Computed values

crystal; space group; case; method; result
ordered GeSe0.5S0.5; R3m, #160; -; r2SCAN+rVV10; "modulus of rigidity (G) 22 GPa; Young's modulus (Y) 55 GPa"
HgGa2O4; Fd-3m; compare: mixture; PBEsol against the same mixture relaxed again; PBEsol decomposition energy ΔE_decomp (compound minus competing-phase mixture) 24 meV/atom
CaGeLi2SnTe4; Cm, #8; -; r2SCANh; average volume per atom 28.5 Å3/atom
As2Sn5Te2; P-3m1, #164; -; r²SCAN; "intermediate-to-maximum principal plasma frequency ratio 0.98; integrated solar absorptance A_sol of an optically flat surface 25 %; luminous transmittance in daylight (10 nm film) 12 %; −ε_1/ε_2 at 250 nm 1.07; R at 250 nm 55 %; ΔR between polarizations at 250 nm 3 points"